Calculated properties

r2SCAN+U predicts that LiMn<sub>2</sub>TiO<sub>6</sub> in #1 has an E_above_hull of 54 meV/atom and a volumetric mass density of 4.42 g/cc.